DFT results

LDA against the same mixture predicts that Fe2YB2 (I4/mmm) (compare: mixture) has an energy in LDA above the mixture of its competing phases of -78 meV per atom.